| compound | space group | system | method | remark | result |
|---|---|---|---|---|---|
| K2MnGeF6 (10-10) surface | R-3 | thickness t = 7.0 Å | MACE-MPA-0 (machine-learned potential) | - | surface energy per unit area 0.20 J m-2 |
| Au5Sn | R32 | Fe substituting for Sn, 1 in 4 | HSE12 | doubtful | DOS within ~0.4 eV of EF 0.250 states/eV per atom; total spin moment per cell 3.853 Bohr magnetons |
| Ca2MgTeS2 | Immm | - | r2SCAN+D3(BJ) | doubtful | average electron effective mass 0.45 m_e |
| MgTi3C | Pm-3m | Cu substituting for Mg, substitution level 1/7 | r2SCAN | - | DOS within ~0.4 eV of EF 0.584 states/eV per atom |
| V4WRu | - | (110) film, about 8 Å thick, with Os for the outermost Ru | HSE06 | - | DOS within ~0.2 eV of EF 0.619 states/eV per atom |
| Hf4Ti3C2N5 | R3m | P substituting for N (site 2 of 5), x_P = 6.67% | r2SCAN | - | DOS within ~0.4 eV of EF 0.306 states/eV per atom |
| Ir7Al | Fm-3m | Zn substituting for Al, substitution level 1/4 | PBEsol | doubtful | DOS within ~0.4 eV of EF 0.801 states/eV per atom |
| Cd2HgS2Se (1 0 0) surface | Cmc21 | thickness t = 6.3 Å | LDA | - | electron affinity (EA) 4.46 eV |
| CaTaIr (1 0 1) surface | P4/nmm | thickness t = 7.5 Å | PET-OMAD-S (machine-learned potential) | - | surface energy per unit area 1.52 J m-2 |
| Mn4Co8GaSi3 | R-3m | neutral Co vacancy (site 4 of 4), 48-atom cell | PBEsol | - | DOS within ~0.4 eV of EF 0.441 states/eV per atom; DOS spin polarization near EF 73.67 %; total spin moment per cell 54 Bohr magnetons; max. atomic spin moment ms 2.933 Bohr magnetons |
| RbK2I3 (1 0 0) surface | Immm | thickness t = 10.0 Å | HSE06 | - | electron affinity (EA) 1.63 eV |
| RbKPdBr4 | Pmmm | Cl substituting for Br, substitution level 1/16 | HSE06 | - | calculated width of the largest electronic gap close to EF 2.744 eV; calculated energy gap between occupied and unoccupied states 2.744 eV |
| Cs4RuO4 | I4/m | (001) surface, 8.8 Å film | BEEF-vdW | not the ground state | max. atomic spin moment ms 1.327 Bohr magnetons |
| MgMnP (1 0 0) surface | P4/nmm | thickness t = 5.6 Å | HSEsol | - | workfunction 4.20 eV |
| α-LiN3 (0 1 0) surface | - | thickness t = 8.2 Å | HISS | - | calculated band gap Eg 5.69 eV |
| BeTlCl3 (1 1 0) surface | C2/m | thickness t = 13.5 Å | PBEsol | - | surface energy per unit area 0.10 J m-2 |
| In2Al5P3Sb4 | R3m | - | LDA | - | bulk modulus K 62 GPa |
| TiSn2Pt2Se10 | C2/m | 2D form, thickness of 2 layers | HSE06+D3(BJ) | - | calculated band gap Eg 0.79 eV |
| ordered MoVS2.5Se1.5 | Pm | neutral Se on the Mo site (next to 6 S), 24 atoms per supercell, pure elements as reference | rVV10 | - | ΔEf 4.69 eV |
| YAu3Ga2 | P-1 | neutral interstitial Ga, 24-atom supercell | HISS | - | DOS within ~0.4 eV of EF 0.260 states/eV per atom |
| TiTaCo2 | P4/mmm | - | HSE06 | - | DOS within ~0.2 eV of EF 0.199 states/eV per atom; average band velocity magnitude at EF 6.356 10⁵ m/s |
| Cu4InGaAl2S8 | Amm2 | - | PBEsol | - | strong-absorption onset (α = 10 μm⁻¹) 2.254 eV; reflectance at 589 nm 26.45 %; real refractive index (589 nm) 3.050; extinction coefficient k at 589 nm 0.430; real refractive index (193 nm) 2.364; extinction coefficient k at 193 nm 1.850 |
| Nb5Si3 | Fmmm | - | r2SCAN-L | - | DOS within ~0.4 eV of EF 0.409 states/eV per atom |
| MgCd2Zn3Se6 | Cm | neutral Zn on the Cd site (site 1 of 2), 36 atoms per supercell, pure elements as reference | r2SCAN | - | ΔEf -0.18 eV |